r²SCAN run on cubic HfN (hafnium nitride) in Fm-3m, F interstitial migration, at the highest saddle for diffusion in three dimensions, F next to 2 Hf and 2 N finished: nearest F–Hf separation = 1.94 Å, nearest F–N separation = 2.09 Å, distance from F to the nearest ideal N lattice site = 1.59 Å, site-to-site distance d for the F jump = 2.26 Å